{"formula": "amorphous InGaZnO4 generated with a cooling rate of 270 K/ps", "case": "O atom (neighbours Ga at 1.87 Å (which has 5 O), In at 2.05 Å (5 O), In at 2.14 Å (6 O); 1.94 Å from the defect) at an O vacancy (charge +2; the missing O was bonded to 3 In; nearest metals In at 2.3 Å, In at 2.5 Å, In at 2.7 Å, In at 3.2 Å and Ga at 3.5 Å), 1 eV broadening applied, energy calibrant: measured ZnO peak", "xc": "r2SCAN with half a core hole", "remark": "not checked against measurements; a learned potential made the glass", "O K-edge absorption cross section at the 1st of 3 peaks [Mb]": 0.92, "X-ray absorption cross-section σ at the 2nd of 3 O K-edge peaks [Mb]": 1.13, "absolute height of the 3rd of 3 oxygen K-edge absorption peaks [Mb]": 0.47}